Simulation summary

Compound & Case & Functional & Remark & Mean initial-state Ga 1s binding-energy shift (of the 11 bonded to 4 O, relative to the mean of all) [eV] & Mean initial-state Ga 1s binding-energy shift (of the 5 bonded to 5 O, relative to the mean of all) [eV] \\
\hline
amorphous In-Ga-Zn oxide (In:Ga:Zn = 4:2:3) & 16 Ga atoms, defect-free, quenched sample 4 & r²SCAN & not checked against measurements; a learned potential made the glass & 0.02 & -0.05 \\